[DFT (PBEsol)] copper (space group Fm-3m, #225), atomic oxygen adsorbed on the (111) surface, surface: vicinal (557) (no reconstruction), step: type A (close-packed, square microfacet), terrace width: 12.4 Å, coverage: 1 O per 7.6 Å of step, site: terrace-center hcp, coordination: 3 terrace Cu (remark: not checked against measurements; on a coarse k-mesh; may be a saddle): energy above the most favorable binding site at the terrace center = 0.17 eV